Calculated properties

V6WMo (space group Amm2), neutral Mo vacancy, 32-atom cell
functional: r2SCAN
mean outward shift of the defect site's first shell of neighbours: -0.098 Å
largest shift of a host atom: 0.140 Å

Be2CuGaTe4 (space group I-42m, #121), antimony substitutional on tellurium, 1 out of 16
functional: r2SCAN
substitution energy: 1.22 eV